A neutral O interstitial in LaPdIn4Ga2 in P4/mmm (32-atom cell, from the pure elements) was studied in PBEsol, where its formation energy equals -2.51 eV.

Within PBEsol, Zr3CN2 in P-6m2 is found to have a density of states within about 0.4 eV of the Fermi level of 0.260 states/eV per atom.

Within PBEsol, an As_Ni^{0} center in nickeline (nickel arsenide) (32 atoms/cell) is found to have a density of states within about 0.4 eV of the Fermi level of 0.530 states/eV per atom.

A Be_Ga center (next to 3 As and 1 P) in ordered In0.25Ga0.75P0.25As0.75 in P1 (on 1 of 12 sublattice sites) was studied in HSE06, where its substitution energy equals 1.09 eV.

An Y_Au center in L12 Au3Cu (on 1 of 24 sublattice sites) was studied in r2SCAN, where its lattice constant a equals 4.037 Å, its mean distance from the doped site to its 12 nearest neighbours equals 2.907 Å and its change in volume per atom equals 1.909 %.

a (11-20)-oriented Ag3Cu surface in R-3m (7.0 Å thick film) was studied in r2SCAN, where its surface energy equals 1.09 J/m².

Within TPSS, Pd2InSb in P-6m2 is found to have a density of states within about 0.4 eV of the Fermi level of 0.484 states/eV per atom.

Within r2SCAN, MnWN2 in P6_3/mmc is found to have a density of states within about 0.4 eV of the Fermi level of 0.200 states/eV per atom, a spin polarisation near the Fermi level of -9.00 % and a largest spin moment on one atom of 4.242 μB.

Within r2SCAN, an Ag_Cd center in ordered Cd0.75Hg0.25S in P-43m (on 1 of 12 sublattice sites) is found to have a lattice constant a of 5.885 Å, a mean distance from the doped site to its 4 nearest neighbours of 2.512 Å and a change in volume per atom of -0.717 %.

Rb3Na2AuSb2 in R-3m was studied in PBEsol, where its hole mass (harmonic mean over directions) equals 0.498 m_e, its shear modulus (Hill average) equals 10.84 GPa, its Young's modulus (Hill average) equals 27.37 GPa, its elastic constant C11 equals 36.96 GPa and its elastic constant C12 equals 12.32 GPa.

A Mg_Sc^{0} center in MgSc3O in Pm-3m (40 atoms/cell) was studied in HSE06, where its density of states within about 0.4 eV of the Fermi level equals 0.460 states/eV per atom.

a (010)-oriented TaNbO5 surface in P2_1/m (9.6 Å thick film) was studied in SCAN, where its ionization energy equals 6.48 eV.

Within HSE06, a neutral Sc vacancy (site 2 of 2) in Sc2S in P63mc (24-atom cell) is found to have a density of states within about 0.4 eV of the Fermi level of 0.656 states/eV per atom.

Within LDA, a sheet of AgSb2F12 in P-1 (1 layer) is found to have a work function of 9.81 eV.

Within r2SCAN+D3(BJ), a (100)-oriented LaIr2GaGe surface in P4/nmm (8.4 Å thick film) (remark: doubtful: it includes the strain energy of another functional's geometry) is found to have a surface energy of 1.74 J/m².

Within r2SCAN, ordered Y2Si1.5Ge1.5 in Cm is found to have a mean distance from Ge to its 8 nearest neighbours of 2.913 Å and a mean distance from Si to its 8 nearest neighbours of 2.861 Å.

Within HSE06, a (11-20)-oriented LaYSeS surface in R3m (4.0 Å thick film) is found to have a density of states within about 0.2 eV of the Fermi level of 0.653 states/eV per atom.

Within PBEsol, the (10-10) surface of Y3PtIn5 in P-62m (12.8 Å film) is found to have a density of states within about 0.2 eV of the Fermi level of 0.538 states/eV per atom.

a (100)-oriented Ta3Al2 surface in P4/mbm (6.9 Å thick film) was studied in r2SCAN, where its calculated band gap equals 0.00 eV.

Within HSE06, a Zn_W center in tungsten trioxide (WO3) in P-42_1m (on 1 of 8 sublattice sites) (remark: doubtful) is found to have a calculated widest gap near the Fermi level of 0.970 eV. Measurements on undoped WO3 (monoclinic I (γ-WO3), P21/c) find a band gap of 2.71 eV (powder, quasi-cubic crystals, mixed {002}, {200}, {020} facets).

Within HSE06, a Co_Al center in Hf3AlN in Cmcm (on 1 of 6 sublattice sites) is found to have a density of states within about 0.4 eV of the Fermi level of 0.408 states/eV per atom.

In3P2As in Cc was studied in HSE06, where its calculated smallest direct gap equals 1.061 eV.

Ag substituting for Zn in ScPt6Zn in P4/mmm (1 in 4) was studied in BEEF-vdW, where its density of states within about 0.4 eV of the Fermi level equals 0.804 states/eV per atom.

Within r2SCAN, TeSe2O6 in P2_1/c is found to have a lattice constant a of 4.924 Å, a lattice constant b of 8.906 Å, a lattice constant c of 7.116 Å, a density of 4.300 g/cm³, a mean distance to the nearest neighbour of 1.764 Å and a β of the conventional cell of 109.2 °.